Calculations on PtS₂Se₂Zr (C2/m, No. 12) with r2SCAN+rVV10 (remark: doubtful: it includes the strain energy of another functional's geometry) yield a ΔEf of -1.01 eV/atom.

Calculations on rhombohedral BTO (+1.6% (101̄0) biaxial strain) with rigid-ion Morse (force field) (remark: doubtful) yield a ΔE vs. the undeformed cell of 6.122 meV/atom and an average in-plane stress (tensile positive) of 4.730 GPa.

With MACE-MPA-0 (machine-learned potential), we obtain for Cd₄PbSn₃ (I4̄2m, No. 121) a ΔEf of 0.10 eV/atom.

Experiment gives SnS2 (P63mc) a = 3.65, c = 11.8 Å (berndtite-4H). Experiment gives SnS2 (berndtite, P-3m1) a density of 4.5 g/cm³ (synthetic). Calculations on 4H-tin disulfide (P6₃mc, No. 186) with r2SCAN+D3(BJ) yield an a of 3.658 Å, a cell length c of 11.90 Å, a calculated density of 4.403 g/cm³ and an average nearest-neighbor distance of 2.569 Å.